Q: What does optB86b-vdW give for Mo3AlGa2Sb3 (Fmm2) (-0.8% biaxial strain in the (100) plane)?
A: The calculated Eg is 0.00 eV.

Task: estimate the HSE06 result for hexagonal ordered SrAgP0.5As0.5 (P-6m2) (at 1 GPa).
Answer: lowest zone-centre optic mode frequency (negative when imaginary) 66.46 1/cm

Task: estimate the r2SCAN result for PdNi2AgSn2 (Cmmm).
Answer: volume per atom 17.8 Å³ per atom

Q: What does LDA give for CsRb2P (Fm-3m) (on the lattice of CsRb2As)?
A: The calculated Eg^dir is 0.540 eV.

Q: What does HSE06 give for monoclinic AsRuSe (P2_1/c)?
A: The lowest zone-centre optic mode frequency (negative when imaginary) is 124.4 1/cm.

Q: What does HISS give for trigonal PtS3TeV (P3m1) (on the lattice of SnPtS3Te)?
A: The calculated Eg is 0.00 eV.

Q: What does r2SCAN give for Li3VTe4 (P-43m)?
A: The average electron effective mass is 1.92 m_0.

Task: estimate the PBEsol result for AlGa2PAs2 (I-4m2).
Answer: calculated Eg 1.27 eV